ordered HfS₀.₅Te₁.₅ [No. 12] was studied in r²SCAN+SOC, where its near-Fermi-level density of states (DOS, window half-width ≈ 0.4 eV) equals 0.193 states/eV per atom. A neutral Ag-on-Mo antisite (8-fold site) in Mo3Ag [Cmmm] (36-atom cell, Mo-rich) was studied in r2SCAN (remark: doubtful), where its defect formation enthalpy ΔHf equals 1.18 eV. Ni₅SnSe₂ [No. 139] was studied in TM (remark: doubtful: it includes the strain energy of another functional's geometry), where its enthalpy of formation equals -0.32 eV per atom. Within rMS-RPBEl, Co(Cr) in WCr₄Al [No. 216] (1 in every 16 substituted) is found to have a near-Fermi-level density of states (DOS, window half-width ≈ 0.4 eV) of 0.773 states/eV per atom. Within PET-OMat-S+D3(BJ) (machine-learned potential), BaAgBiTe₃ [No. 11] is found to have an atomic volume of 33.4 Å³/atom. Within r2SCAN, C substituting for N (site 4 of 4) in Mo7RuN8 [P3m1] (1 in 16) is found to have a near-Fermi-level density of states (DOS, window half-width ≈ 0.4 eV) of 0.377 states/eV per atom. the Ir₅Pt (010) surface [No. 65] (thickness t = 11.6 Å) was studied in MS-B86bl (remark: doubtful), where its near-Fermi-level density of states (DOS, window half-width ≈ 0.2 eV) equals 1.218 states/eV per atom. Within PET-OMAD-S (machine-learned potential), a neutral As interstitial in Ba2GaAsP [Pmmn] (30-atom cell, from the pure elements) is found to have a defect formation enthalpy ΔHf of 0.04 eV. Within SevenNet-l3i5 (machine-learned potential), the PdCu₅ (100) surface [No. 65] (thickness t = 5.5 Å) is found to have a surface formation energy of 1.47 J m⁻². Neutral Va(S) in HfZrCS [No. 164] (32-atom supercell) was studied in r2SCAN, where its average outward displacement of the defect's nearest neighbors equals 0.000 Å and its displacement d_max of the most displaced host atom equals 0.027 Å. MnO [P42/mmc] was studied in LDA+U, where its total magnetic moment per atom equals 2.14 Bohr magnetons per atom. A 2D sheet of CrGaSe₃ [No. 36] (number of layers: 1) was studied in HSE06 (remark: doubtful: the run may have ended in a false, metastable or unconverged electronic or spin state), where its electron affinity equals 4.86 eV.